DFT results

Within HSE, ferruccite (sodium tetrafluoroborate) is found to have a calculated smallest direct gap of 10.57 eV.
Tl2SnCl6 (space group Fm-3m) (-2.4% biaxial strain in the (001) plane) was studied in GLLB-SC, where its calculated smallest direct gap equals 4.350 eV.
Within MACE-MPA-0+D3(BJ) (machine-learned potential), LaGaB<sub>2</sub>O<sub>6</sub> (space group R3) is found to have an elastic constant C44 of 14.65 GPa, a Poisson's ratio (Hill average) of 0.364, a longitudinal speed of sound in a polycrystal of 5.579 km/s, a transverse speed of sound in a polycrystal of 2.576 km/s and an elastic Debye temperature of 379.7 K.
MgZnO<sub>2</sub> (space group P3m1) was studied in SevenNet-0 (machine-learned potential), where its energy relative to the Cm structure equals -2.35 meV/atom.
Within GGA-PBE, NbMoN2 (space group P63/mmc) (+3% biaxial strain in the (0001) plane) is found to have a strain normal to the (0001) plane of -1.488 %.
Within PBE+D3(BJ), Cu<sub>2</sub>SbBr (space group P3m1) (on the lattice of Cu2AsBr) is found to have a density of states within about 0.4 eV of the Fermi level of 0.344 states/eV per atom.
MnAl2O4 spinel (space group Fd-3m) (-0.8% biaxial strain in the (001) plane) was studied in GGA-PBEsol, where its volume equals 9.7 Å³ per atom.
BaSrHfZrO<sub>6</sub> (space group P4<sub>2</sub>/m) was studied in GGA-PBEsol, where its formation energy equals -3.39 eV per atom.
HfSnSe<sub>4</sub> (space group Cmmm) was studied in PET-OMat-S (machine-learned potential), where its volume equals 27.5 Å³ per atom.
Zn<sub>2</sub>GaAl<sub>3</sub>O<sub>8</sub> (space group Cm) was studied in HSE06@PBE, where its calculated band gap equals 4.06 eV.
W<sub>2</sub>SeTe<sub>3</sub> (space group P-6m2) (P3m1 order with 0% unlike pairs) was studied in r²SCAN+rVV10 (remark: doubtful: it includes the strain energy of another functional's geometry), where its formation energy equals -0.18 eV per atom.
Within MACE-MPA-0 (machine-learned potential), PdPb4 (space group Ccce) (+1% uniaxial strain along [010], other dimensions held) is found to have an energy relative to the unstrained cell of 0.418 meV/atom and a uniaxial stress, positive in tension of 0.462 GPa.
Within r²SCAN, ZrSiCSn (space group Pmn21) (remark: doubtful: it includes the strain energy of another functional's geometry) is found to have a formation energy of 0.06 eV per atom.
vanadium (space group Im-3m) (+1.5% biaxial strain in the (110) plane) was studied in EAM (force field), where its energy relative to the unstrained cell equals 3.828 meV/atom and its mean in-plane stress, positive in tension equals 2.911 GPa.
PbSiGe2 (space group P3m1) was studied in MACE-MPA-0 (machine-learned potential), where its formation energy equals 0.24 eV per atom.
Mn<sub>3</sub>FeNi<sub>4</sub> (space group Cmmm) was studied in GGA-PBE, where its volume equals 12.2 Å³ per atom.
Within MEAM (force field), MnFe<sub>2</sub>Ni<sub>9</sub> (space group Cmmm) (at 6 GPa) is found to have a volume of 10.9 Å³ per atom.
InSi<sub>2</sub>TaO<sub>8</sub> (space group I-4m2) was studied in GGA-PBEsol, where its hole mass (harmonic mean over directions) equals 2.485 m_e.
Within DFT-LDA, CaBe<sub>2</sub>N<sub>2</sub> (space group P-3m1) is found to have a mean electronic relative permittivity of 5.716, a long-wavelength refractive index (mean over directions) of 2.391 and a birefringence (extraordinary less ordinary index) of 0.147.
Within GGA-PBEsol, BaPbZr2O6 (space group Fm-3m) (remark: without LO-TO splitting) is found to have a highest zone-center phonon of 816 cm⁻¹.
Within GGA-PBEsol, Cs<sub>4</sub>SnS<sub>4</sub> (space group P-43m) (+3.6% biaxial strain in the (001) plane, other dimensions held) is found to have a calculated smallest direct gap of 2.153 eV.
Within PET-MAD-S 1.6 (machine-learned potential), tetranickel nitride (space group P-43m) is found to have a volume of 10.5 Å³ per atom.
TaSi3C4 (space group P3m1) (+0.8% uniaxial strain along [11-20]) was studied in GGA-PBE, where its calculated band gap equals 0.00 eV.
Sn<sub>2</sub>S<sub>3</sub>Se (space group Cm) was studied in PBE+D3(BJ), where its volume equals 23.3 Å³ per atom.